Calculated properties

We ran a mean-field microkinetic model on rev-vdW-DF2 (worse than guessing on published processes) on TiSi2 by thermal atomic layer deposition, Ti(C6H6)2, Si2Cl6, H2 (ABC sequence), on Si-terminated C49-TiSi2(021) (axes a < c < b) (doses: 10 Pa for 2 s then 100 Pa for 10 s then 100 Pa for 10 s, with 5 s purges) (remark: this model missed its lab check; growth from the precursor alone may be false; the model has no sink for the precursor's carbon, so any that stays limits growth; no growth of TiSi2, with solid TiC favoured; that may be false, as this functional puts deposition too far uphill) and found that its net per-cycle Si growth at 400 °C is 0.096 atoms/nm² and its net per-cycle Ti growth at 400 °C is 0.10 atoms/nm².
We ran a mean-field microkinetic model on rev-vdW-DF2 (worse than guessing on published processes) on thermal ALD, film: Ti5Si3, starting surface: Ti5Si3(0001), mixed Si/Ti termination, pulse sequence: TiCl4, SiH4 (doses: 10 Pa for 2 s then 100 Pa for 10 s, with 5 s purges) (remark: this model missed its lab check; some by-products' volatility is assumed; by-products leave only because the model's crowding weakens their binding; self-limited growth, off the film's composition) and found that its net per-cycle Si growth at 300 °C is 5.9 atoms/nm², its net per-cycle Ti growth at 300 °C is 3.0 atoms/nm², its net per-cycle Si growth at 400 °C is 5.8 atoms/nm² and its net per-cycle Ti growth at 400 °C is 2.9 atoms/nm².